First-principles data

Formula; Symmetry; System; Theory; Remark; Result
In3AlAs4; P-43m; Li_In, chemically ordered alloy, elemental reservoirs (Δμ_i = 0 for all species); HSE; not checked against measurements; "defect formation energy at mid-gap 1.15 eV; equilibrium charge state for a mid-gap Fermi level -2 e; E_f(q = 0, E_F = E_VBM) 1.57 eV; E_f(q = -1, E_F = E_VBM) 1.79 eV; E_f(q = -2, E_F = E_VBM) 2.18 eV"
InAl3P4; P-43m; Ru_In, ordered phase of the alloy, optimal growth conditions for incorporation, chemical potentials of -0.72 eV (Ru) and -0.09 eV (In) relative to their elemental references; r2SCAN with HSE06 band edges; not checked against measurements; defect formation energy at mid-gap 2.62 eV
cubic BP; -; Ag_B, chemical potentials referenced to the elemental phases; rev-vdW-DF2 with HSE06 band edges; "not converged with the cell's size; not checked against measurements"; "defect formation energy at mid-gap 5.40 eV; equilibrium charge state for a mid-gap Fermi level 0.00 e"
Ga7AlAs8; F-43m; Er_Ga, ordered alloy, Wyckoff 24g, coordinated by 4 As at an average 2.46 Å, chemical potentials set to the elemental phases (all Δμ = 0); HSE; "the guest's 4f shell is frozen; not checked against measurements"; "defect formation energy at mid-gap -0.29 eV; equilibrium charge state for a mid-gap Fermi level 0.00 e; E_f(q = 0, E_F = E_VBM) -0.29 eV"